First-principles data

HSE06 hybrid DFT gives O-site N in monoclinic AlVO4 in C2/m, monoclinic (on the 4i (0.14, 0, 0.01) site) (remark: further charges may be stable) a (3+/2+) thermodynamic transition level above the valence band edge of 1.31 eV, a (3+/2+) thermodynamic transition level below the conduction band edge of 2.56 eV, a (2+/-) thermodynamic transition level above the valence band edge of 1.96 eV and a (2+/-) thermodynamic transition level below the conduction band edge of 1.91 eV.